single-layer WSe2 nanosheet, one impact of a neutral 50 eV Ar atom, θ_i = 0° from the normal, aim point 0.1 Å off the center of the widest top-layer gap, impact parameter b = 1.81 Å (top Se) and 1.94 Å (top Se), T_slab = 0 K, depth = 0 at the topmost host atom, positive downward | r2SCAN molecular dynamics (remark: one trajectory, not a mean) | E_k(projectile) at t = 23 fs: 29.10 eV | E_k(projectile) at t = 28.7 fs: 25.55 eV | E_k(projectile) at t = 40.7 fs: 21.97 eV | E_k(projectile) at t = 61.7 fs: 17.36 eV | E_k(projectile) at t = 80.5 fs: 25.41 eV | E_k(projectile) at t = 92.2 fs: 25.54 eV
β-Si3N4(0001) (6.0 NH2/nm², 6.0 NH/nm²) after adding 2.7 HCl/nm², one impact of a neutral 25 eV Ar atom, incident along the normal, on a line that passes 1.67 Å from Cl 1.9 Å above the top and 1.51 Å from H 0.5 Å above the top, slab at 0 K, depths below the host's highest atom, negative above it | r2SCAN molecular dynamics (remark: one trajectory, not a mean) | E_k(projectile) at t = 1.2 fs: 25.01 eV | E_k(projectile) at t = 7.1 fs: 24.92 eV | E_k(projectile) at t = 13 fs: 24.32 eV | E_k(projectile) at t = 19 fs: 22.24 eV | E_k(projectile) at t = 25.2 fs: 19.48 eV | E_k(projectile) at t = 31.8 fs: 19.29 eV